tetragonal MoRu2Si (space group P4/mmm, No. 123) by rSCAN (remark: doubtful: it includes the strain energy of another functional's geometry) → energy of formation -0.36 eV per atom
In2GaSb3 (space group I-4m2) by PET-OMAD-S (machine-learned potential) → energy of formation -0.08 eV per atom